1. O vacancy near the interface of HfO<sub>2</sub> on SiO<sub>2</sub> on Si(110), 0.4 Å into the amorphous SiO2 from interface 3, the second interface of SiO2 with HfO2, total charge 0, reaction: Si-Si + H2 → Si-H + H-Si: r²SCAN (remark: one path at one site in one model; not checked against measurements) transition-state energy relative to the isolated neutral site and gas-phase H<sub>2</sub> 2.49 eV, final-state energy relative to the isolated neutral site and gas-phase H<sub>2</sub> 0.05 eV